First-principles data

* wurtzite GaN in P63mc, Ag on Ga's site, charge -1, spin 1/2, about C3v symmetry, nucleus: N with 4 Ga at 1.96 Å, 5.35 Å from the atom with the most spin: DD-PBE0 on HSE06 geometries isotropic part of the nitrogen-14 hyperfine tensor 5.17 MHz, ¹⁴N anisotropic hyperfine constant b (A∥ = a + 2b) 0.44 MHz, ¹⁴N quadrupole coupling constant e²qQ/h 0.10 MHz, integrated spin magnetization in the atom's Voronoi volume 0.010 electrons
* AlN, Sc_Al–Vac_Al center, charge -2, spin 1/2, about C1 symmetry, nucleus: N with 4 Al at 1.89 to 1.90 Å, 2.89 Å from the atom with the most spin: DD-PBE0 on HSE06 geometries isotropic part of the nitrogen-14 hyperfine tensor 4.16 MHz, ¹⁴N anisotropic hyperfine constant b (A∥ = a + 2b) 2.02 MHz, ¹⁴N quadrupole coupling constant e²qQ/h -0.05 MHz, integrated spin magnetization in the atom's Voronoi volume 0.034 electrons